1. SiO2 (P3_121), low-quartz structure, compression ∥ [10-10], zero lateral and shear stresses: PBEsol true compressive stress at 12% compression 10.6 GPa, true compressive stress at 14% compression 13.0 GPa, true compressive stress at 16% compression 15.7 GPa, true compressive stress at 18% compression 18.6 GPa, true compressive stress at 20% compression 21.5 GPa, true compressive stress at 22% compression 23.6 GPa
2. Si3N4 (P63/m), β-Si3N4-type structure, in compression along [0001], other stresses relaxed: RPBE (remark: past the first instability in r2SCAN) true compressive stress at 24% compression 212.9 GPa, true compressive stress at 25% compression 228.6 GPa, true compressive stress at 25.5% compression 226.2 GPa, true compressive stress at 26% compression 176.4 GPa
3. Al (Fm-3m), in compression along [110], other stresses relaxed: RPBE (remark: past the peak, where the crystal may have given way; past the first instability in r2SCAN) true compressive stress at 24.5% compression 87.8 GPa